Calculated properties

According to r2SCAN+rVV10, a free-standing (001) film of 4 cation layers cut from polar orthorhombic (Pca21) Hf0.5Zr0.5O2 (polar axis c, Hf and Zr in alternate planes, 1×2 cell, with 1 × (O²⁻ added on the positive face and O²⁻ taken off on the negative face) per 53 Å² cell) (remark: not checked against measurements; it may have no barrier to the lower form; only metastable) has a surface stress f along the 5.04 Å cell axis (f > 0 for tension) of 0.24 N/m, a surface stress component perpendicular to the 5.04 Å axis (positive in tension) of 0.77 N/m and a magnitude of the surface shear stress along the 5.04 Å cell edge of 1.82 N/m.